According to r2SCAN+U, Mn2Pd3O8 (C2/m) (absolute temperature 600 K) has a phonon frequency below which 50% of the heat is carried for a grain size of 100 nm of 78 1/cm and a phonon frequency below which 90% of the heat is carried for a grain size of 100 nm of 194 1/cm. According to r²SCAN, Ta2Pd3S8 (Pbam) (at 300 K) has a phonon frequency below which 50% of the heat is carried for a grain size of 100 nm of 72 1/cm and a phonon frequency below which 90% of the heat is carried for a grain size of 100 nm of 135 1/cm. According to r²SCAN, SrGeWO6 (P312) (at 300 K) has a phonon frequency below which 50% of the heat is carried for a grain size of 100 nm of 64 1/cm and a phonon frequency below which 90% of the heat is carried for a grain size of 100 nm of 161 1/cm. According to r2SCAN+rVV10, Rb5Au3O2 (Pbam) (at 300 K) has a phonon frequency below which 50% of the heat is carried for a grain size of 100 nm of 42 1/cm and a phonon frequency below which 90% of the heat is carried for a grain size of 100 nm of 132 1/cm. At the r2SCAN+rVV10 level, Ba3LaBiS6 (R-3c) (absolute temperature 300 K) shows a phonon frequency below which 50% of the heat is carried for a grain size of 100 nm of 45 1/cm and a phonon frequency below which 90% of the heat is carried for a grain size of 100 nm of 132 1/cm. At the r2SCAN+rVV10 level, Bi4Te5S (Cm) (at 300 K) shows a phonon frequency below which 50% of the heat is carried for a grain size of 100 nm of 26 1/cm and a phonon frequency below which 90% of the heat is carried for a grain size of 100 nm of 86 1/cm. According to r²SCAN, YRhTeO6 (P-31c) (at 300 K) has a phonon frequency below which 50% of the heat is carried for a grain size of 100 nm of 97 1/cm and a phonon frequency below which 90% of the heat is carried for a grain size of 100 nm of 232 1/cm. At the r²SCAN level, K2Na2CeO4 (C2/m) (absolute temperature 300 K) shows a phonon frequency below which 50% of the heat is carried for a grain size of 100 nm of 70 1/cm and a phonon frequency below which 90% of the heat is carried for a grain size of 100 nm of 235 1/cm. At the r²SCAN level, Li3Ga(BO3)2 (P-1) (at 600 K) shows a phonon frequency below which 50% of the heat is carried for a grain size of 100 nm of 76 1/cm and a phonon frequency below which 90% of the heat is carried for a grain size of 100 nm of 234 1/cm. According to r²SCAN, Gd2SCl4 (C2/c) (absolute temperature 300 K) has a phonon frequency below which 50% of the heat is carried for a grain size of 100 nm of 42 1/cm and a phonon frequency below which 90% of the heat is carried for a grain size of 100 nm of 141 1/cm. At the r²SCAN level, Sr3In(BO3)3 (R-3) (at 600 K) shows a phonon frequency below which 50% of the heat is carried for a grain size of 100 nm of 54 1/cm and a phonon frequency below which 90% of the heat is carried for a grain size of 100 nm of 200 1/cm. According to r²SCAN, Hf2N2S (P63/mmc) (absolute temperature 300 K) has a phonon frequency below which 50% of the heat is carried for a grain size of 100 nm of 101 1/cm and a phonon frequency below which 90% of the heat is carried for a grain size of 100 nm of 209 1/cm.